The reaction Hf-O + HF → Hf-F + H-O of one molecule with one Hf-O bond in glassy Hf₂Si₂O₅N₂ (one 2.04 Å Hf-O bond singled out for a low TS, attacked Hf center bearing 2 N and 3 O, outgoing O attached to 3 Hf with its other bonds 100° and 143° from the one that breaks) was studied in r2SCAN+rVV10 (remark: a learned potential made the glass; the attacked bond doesn't fully break), where its ZPE correction to ΔE_rxn (relative to the separated gas molecule and glass) equals 0.10 eV.
Within transition-state theory on HSE06-D3(BJ)//r2SCAN+rVV10, the reaction Ge2H6(g) → GeH3* + GeH3* (dissociative adsorption) at neighbouring atoms of two dimers in one row (bare Ge and bare Ge) on otherwise H-saturated Si(001)(2×1) (in-plane supercell area 2.36 nm²) (remark: r2SCAN+rVV10 missed its lab check on barriers) is found to have a common logarithm of the barrier-crossing frequency per free site, in s⁻¹, from the gas at 1 Torr and 400 °C of 1.5, a common logarithm of the barrier-crossing frequency per free site, in s⁻¹, from the gas at 1 Torr and 600 °C of 1.5, a common logarithm of the barrier-crossing frequency per free site, in s⁻¹, from the gas at 1 Torr and 800 °C of 1.6, a common logarithm of the barrier-crossing frequency per free site, in s⁻¹, from the gas at 1 Torr and 1000 °C of 1.6, a log10[k(400 °C)/s⁻¹], starting from the adsorbed state of 7.7 and a log10[k(600 °C)/s⁻¹], starting from the adsorbed state of 8.7.
Within DFT (r2SCAN), Al on Zn's site next to interstitial O in InGaZnO4 [P2/m] (Ga and Zn ordered in rows, charge -1, C1 symmetry, atom: the defect's O, with 1 Al, 1 Ga and 1 Zn as neighbours) (remark: further local modes may be missing) is found to have a highest local vibrational mode (LVM) frequency with only this atom allowed to move of 858 cm-1, an Einstein-oscillator wavenumber ν̃_E for one atom vibrating along its second-stiffest axis in an otherwise rigid lattice of 459 cm-1 and a lowest principal Einstein frequency of the atom with the rest of the lattice held fixed of 269 cm-1.
gaseous GaF2I (name: difluoroiodogallium) was studied in r2SCAN-D4//ωB97X-D3(BJ) (remark: not checked against measurements; probably a little low, as the bonds to iodine come out too short), where its electron affinity at the fixed neutral geometry equals 0.76 eV and its negative-ion vertical detachment energy equals 3.13 eV.
A Zn atom (bonded to 6 O; to 4 O without the defect; 3.93 Å from the defect) at an O vacancy holding one H (charge -1; as H on metal; the missing O was bonded to 1 In and 2 Ga; nearest metals Ga at 1.5 Å, Ga at 1.7 Å, In at 2.7 Å, Zn at 3.1 Å and In at 3.5 Å) in a-In–Ga–Zn–O with cation ratio In:Ga:Zn = 1:3:2 was studied in DFT (r2SCAN) (remark: not checked against measurements; a learned potential made the glass; metals trap two of the electrons, and in HSE06 such forms are almost never as stable as charge +1; without the cell's charged background, about 0.2 eV higher per unit of positive charge; with the core hole its sign may differ), where its Zn 1s XPS binding energy shift (initial-state approximation) referenced to the mean of all Zn sites in the defect-free film equals 0.41 eV and its initial-state Zn 1s core-level binding energy shift relative to the same atom in the defect-free structure equals -0.13 eV.
the gas-phase dissociative ionization e⁻ + TiF3Cl → TiF3⁺ + Cl + 2 e⁻ was studied in CCSD(T)//ωB97X-D3(BJ) (remark: not checked against measurements; some of this molecule's thresholds have a large triples correction), where its thermochemical reaction threshold ΔE(0 K) equals 13.47 eV.
The Si-F complex (substitutional Si and off-center substitutional F on two Al sites) in Al [No. 225] (supercell with 108 lattice sites) was studied in DFT (r2SCAN) (remark: not checked against measurements; may include binding to the vacancy beside F; only an order of magnitude, with no vibrational entropy), where its log10 of the equilibrium association constant K = [XY]/([X][Y]) in dilute solution at 100 °C (pair and free-solute concentrations per host atom) equals 2.4 and its log10 of the equilibrium association constant K = [XY]/([X][Y]) in dilute solution at 400 °C (pair and free-solute concentrations per host atom) equals 1.8.
the Σ41 (443)[1-10] symmetric tilt grain boundary in diamond-cubic Si was studied in hybrid DFT (HSE06) (remark: not checked against measurements), where its grain-boundary energy, γGB equals 0.470 J/m².
Within DFT-PBEsol, boron diffusing interstitially in tetragonal GeO₂ (path: the lowest for long-range travel along one line, charge +3) (remark: not checked against measurements) is found to have a migration barrier Em of 1.05 eV, a migration volume (positive if pressure raises the barrier) of 1.7 Å³, a biaxial strain sensitivity of the activation energy for migration, (001) plane, tension positive of -82 meV/%, a smallest signed change in migration barrier per unit tensile strain over all orientations, uniaxial stress along [100] of -58 meV/% and a max. dE_m/dε over orientations (uniaxial stress ∥ [100], tensile ε > 0) of 17 meV/%.
Rhodium diffusion via vacancies in intermetallic NiAl [No. 221] (at a Ni lattice site with a paired Ni vacancy, rich limits bounded by the pure elements or by spontaneously forming vacancies, no competing compounds included) was studied in RPBE on r2SCAN geometries (remark: the same calculation in r2SCAN missed its lab check; diffusion in real samples may be far faster), where its activation energy of diffusion with equilibrium vacancies, Ni-rich equals 3.82 eV and its activation energy of diffusion with equilibrium vacancies, Al-rich equals 2.78 eV.
HCO on the (321) surface of molybdenum was studied in rev-vdW-DF2 (remark: this method missed its lab check), where its ΔEf (vs. CH₄(g), H₂O(g), H₂(g)) equals 0.19 eV.
a two-atom system of uncharged Mg and Cu in free space (spin-polarized (unrestricted), lowest state found) was studied in scalar-relativistic r2SCAN, where its number of spin-up minus spin-down electrons with the atoms 1.2 Å apart equals 1, its number of spin-up minus spin-down electrons with the atoms 1.3 Å apart equals 1, its number of spin-up minus spin-down electrons with the atoms 1.4 Å apart equals 1, its number of spin-up minus spin-down electrons with the atoms 1.5 Å apart equals 1, its number of spin-up minus spin-down electrons with the atoms 1.6 Å apart equals 1 and its number of spin-up minus spin-down electrons with the atoms 1.8 Å apart equals 1.
SiGe (F-43m) with Pb on 6.25% of the Ge sites (1.5×10²¹ cm⁻³) (ordered alloy, periodic array of neutral dopants, at the undoped r2SCAN lattice, no spin-orbit coupling) was studied in TASK on r2SCAN geometries (remark: not checked against measurements), where its conduction band velocity renormalization v/v_undoped at the nominal Fermi level for one electron per dopant (corrected for Brillouin-zone folding) equals 1.01, its unfolded conduction band (CB) weight at the Fermi level for an electron density equal to the dopant density equals 94 %, its Pb character of the CB (at EF for 1 e⁻ per dopant) equals 4.5 % and its replaced-atom character of the undoped conduction band at the energy corresponding to a filling of one electron per dopant equals 3.2 %.
the first transition state in the aqueous cleavage of the Si-Si bond of SiH2(OH)-SiH2PH2 (a cluster model of phosphorus-doped silicon) by HF (3 further explicit waters, etchant at 1 mol/L, associative path; at this point: Si-F forms and H transfer) was studied in ωB97M-V/SMD//B3LYP-D4, where its Wiberg bond order (WBO) of the silicon–silicon bond to the leaving group equals 0.94, its IAO net charge q(Si) of the central atom equals 0.91 e, its IAO-derived partial atomic charge on the Si being displaced equals 0.34 e and its WBI of the forming Si–F bond equals 0.19.
An O atom (neighbours Ga at 2.11 Å (which has 5 O), In at 2.11 Å (6 O), In at 2.22 Å (5 O), In at 2.28 Å (7 O)) in amorphous In-Ga oxide (In:Ga = 1:1) (defect-free, quenched sample 4, 1 eV broadening, energy scale calibrated to ZnO's measured peak) was studied in LAK with a full core hole on r2SCAN geometries (remark: not checked against measurements; a learned potential made the glass), where its absolute height of the 1st of 2 peaks in the oxygen K-edge absorption spectrum equals 1.17 Mb and its O K-edge XAS peak cross-section (peak 2 of 2) equals 0.97 Mb.
Within DFT (r2SCAN), an O atom (bonded to 2 Ga and 1 Zn; 3.10 Å from the defect) at an O vacancy holding one H (charge -1; as H on metal; the missing O was bonded to 1 In and 2 Ga; nearest metals Ga at 1.9 Å, In at 2.5 Å, Ga at 2.7 Å, In at 3.0 Å and In at 3.6 Å) in a-In–Ga–Zn–O with cation ratio In:Ga:Zn = 1:2:1 (remark: such values missed their lab check; a learned potential made the glass; metals trap two of the electrons, and in HSE06 such forms are almost never as stable as charge +1; includes a lasting rearrangement of the glass) is found to have a ¹⁷O quadrupole coupling constant (C_Q) of 5.38 MHz and an asymmetry ηQ of the quadrupole coupling tensor of 0.85.
Within transition-state theory on rev-vdW-DF2//r2SCAN+rVV10, the reaction [C4H9O3P]H* + MoO2Cl2 → [C4H9O3P]MoO2Cl* + HCl at a full inhibitor layer of butylphosphonic acid (bound by BuPO3H2 + OH* → PC4H10O3* + H2O; 0.7 per nm²) on methylated amorphous SiO₂ with 2.8 × 10¹⁴ Si-CH₃/cm² and 1.4 × 10¹⁴ OH/cm² (SiOCH model) (supercell area 1.45 nm², p_gas = 10 Pa) (remark: not checked against measurements; from a constrained structure, not a true saddle; one patch of a glass that a learned potential made; the constraint may raise the top; the slab may have a lower form; with estimated vibrations) is found to have a log₁₀ of the net reaction rate per surface site (s⁻¹) at 250 °C, side reactions ignored of 1.8, a log₁₀ of the net reaction rate per surface site (s⁻¹) at 400 °C, side reactions ignored of 1.3 and a log₁₀ of the net reaction rate per surface site (s⁻¹) at 550 °C, side reactions ignored of 1.1.
Sc on Ga's site next to a vacancy of Ga in wurtzite GaN [P63mc] (net spin 2 μB at charge +1 and 3 μB at charge 0) was studied in DD-r2SCAN + one-dimensional multiphonon theory with HSE06 coupling (remark: may be a broken-symmetry spin state; the spin is unsure; the pair isn't bound at some charges; other routes probably dominate; such values missed their lab check badly, and real capture can be far faster), where its hole-capture cross section of the 0 charge state at 300 K, direct multiphonon process equals 1.5e-17 cm².
The reaction O-H* + SiMe3(NMe2) → O-SiMe3* + HNMe2 (SiMe3(NMe2) = (dimethylamino)trimethylsilane) on OH-covered m-HfO₂(1̄11) (terminal hydroxyls: 2.3 nm⁻², bridging hydroxyls: 2.3 nm⁻²) (supercell area 1.31 nm², p_gas = 10 Pa) was studied in transition-state theory on r2SCAN+rVV10 (remark: this method missed its lab check on sticking probabilities; the reference surface relaxed to a lower form), where its log10 of the rate constant of the reverse reaction in s⁻¹ at 250 °C equals -0.5 and its base-10 logarithm of the reactive sticking coefficient, 250 °C equals -4.5.
single-layer MoS₂ after substitution of 11.5 S/nm² by O (1.40 nm² slab cell) was studied in HSE06//r2SCAN+rVV10, where its valence band maximum of the slab relative to vacuum equals -6.85 eV and its slab EC relative to the vacuum level equals -6.25 eV.
Within RPA+rSE@PBEsol//r2SCAN+rVV10, SiH4 adsorbed on bare α-Al2O3(0001) (coverage 0.73 per nm², intact) (remark: not checked against measurements; at best metastable, as a reacted form is lower in r2SCAN+rVV10) is found to have a ΔE_ads (negative means binding) of -0.52 eV.
Within PBEsol on rescaled r2SCAN geometries (VASP), Ge-site Bi substitution at the I3 (T2) fault lying in the (0001) plane of Ge [No. 194] (charge state +1) (remark: not checked against measurements) is found to have a ΔE_seg (site adjacent to the fault plane, nearest position, negative = segregation favored) of -0.004 eV.
CH₂CHC(C)O on the (101̄5) surface of ruthenium was studied in optB88-vdW//rev-vdW-DF2 (remark: the same calculation in rev-vdW-DF2 missed its lab check), where its ΔEf (vs. CH₄(g), H₂O(g), H₂(g)) equals 2.87 eV.
an isolated pair of neutral Ba and Au atoms (lowest electronic state found, relative to the separate atoms) was studied in scalar-relativistic CCSD(T) (remark: not checked against measurements), where its energy relative to the separated atoms at R = 1 Å equals 357.9 eV, its energy relative to the separated atoms at R = 1.1 Å equals 226.1 eV, its energy relative to the separated atoms at R = 1.2 Å equals 144.4 eV, its energy relative to the separated atoms at R = 1.3 Å equals 93.20 eV, its energy relative to the separated atoms at R = 1.4 Å equals 60.54 eV and its energy relative to the separated atoms at R = 1.5 Å equals 39.38 eV.
the gas-phase dissociative ionization e⁻ + Si(OMe)2(OtBu) → Si(OMe)(OtBu) + OCH3⁺ (rearranged) + 2 e⁻ was studied in ωB97M-V//ωB97X-D3(BJ) (remark: not checked against measurements), where its thermochemical reaction threshold ΔE(0 K) equals 9.82 eV.
The reaction N-AlMeCl* + NH3 → N-AlCl(NH2)* + CH4 (co-reactant's ligand exchange; following N-H* + AlMe2Cl → N-AlMeCl* + CH4; the grafted Al is bonded to one N and one NH2 of the surface) on AlN(101̄0) with NH₂ on every surface Al and H on every surface N, one per atom (in-plane supercell area 0.93 nm²) was studied in r2SCAN+rVV10, where its length of the newly formed Al-N bond in the product equals 2.18 Å and its length of the newly formed H-N bond in the product equals 1.01 Å.
Within DFT (LDA), wurtzite-type Al₀.₆₇Sc₀.₃₃N substituted with beryllium on 12.5% of the cation sites and compensating nitrogen vacancies on 4.17% of the nitrogen sites (unstressed, one Al₂₆Sc₁₆Be₆N₄₆ SQS, +P to −P along the lowest unconstrained path located, 48 f.u. switched) (remark: not checked against measurements) is found to have a ferroelectric switching barrier of 41.3 meV per formula unit.
Within DFT (r2SCAN), the 72 In atoms in non-crystalline In₂O₃ (quenched structure 3, no defects) (remark: such values missed their lab check, which had only other elements; a learned potential made the glass) is found to have an average magnitude of the ¹¹⁵In quadrupole coupling constant C_Q over all In atoms of 197 MHz, a mean abs(C_Q) of ¹¹⁵In (3 sites, In–O CN = 4) of 233 MHz, a mean abs(C_Q) of ¹¹⁵In (33 sites, In–O CN = 5) of 196 MHz and a mean abs(C_Q) of ¹¹⁵In (36 sites, In–O CN = 6) of 196 MHz.
The coherent twin boundary on (111) in AlAs [F-43m] (a rotation twin, under 2% compressive biaxial strain in the plane) was studied in HSE06 on r2SCAN geometries, where its potential energy offset for electrons across the fault, cation-face side minus anion-face side equals 0.018 eV.
A fluorine-on-carbon substitution in 4H-SiC (quasi-cubic C site, spin moment 0 μB in charge state +1 and 1 μB in charge state 0) was studied in HISS (remark: such values missed their lab check), where its vertical photoionisation energy for electron release from charge state 0 equals 1.31 eV and its vertical photoluminescence energy for hole capture at charge 0 equals 2.37 eV.
Within rev-vdW-DF2, layer of P adatoms on the (111) surface of Ir (slab cell with a surface area of 1.03 nm²) is found to have a φ (coverage 7.8 nm⁻²) of 5.24 eV, an adsorbate Bader charge, averaged over the adlayer, at 7.8 adsorbates/nm² of 0.22 e, a φ (coverage 9.7 nm⁻²) of 5.15 eV, an adsorbate Bader charge, averaged over the adlayer, at 9.7 adsorbates/nm² of 0.21 e, a φ (coverage 11.6 nm⁻²) of 5.00 eV and an adsorbate Bader charge, averaged over the adlayer, at 11.6 adsorbates/nm² of 0.20 e.
wurtzite-type AlN with calcium substituted on 16.7% and zirconium on 16.7% of the cation sites ((0001) film, biaxial strain ε = -1%, one quasi-random cation arrangement in an Al₃₂Ca₈Zr₈N₄₈ cell) was studied in DFT-PBEsol (remark: the same calculation in r2SCAN+rVV10 missed its lab check), where its high-frequency dielectric constant perpendicular to the c axis equals 5.60 and its ε∞,∥ equals 5.79.